Computed values

1. CuRh [P-6m2], ε_biax = -1% in the (0001) plane: GGA-PBEsol out-of-plane strain ε_⊥ for the (0001) orientation 0.756 %
2. Ga2SeS [P3m1], ε_biax = -4.5% in the (0001) plane: PBE+D3(BJ) out-of-plane strain ε_⊥ for the (0001) orientation 2.291 %
3. Cd4S3Se [P3m1], ε_biax = -1% in the (0001) plane: GGA-PBE out-of-plane strain ε_⊥ for the (0001) orientation 0.866 %
4. NbAlCr2Se6 [R3], ε_biax = -0.75% in the (0001) plane: GGA-PBEsol out-of-plane strain ε_⊥ for the (0001) orientation 0.785 %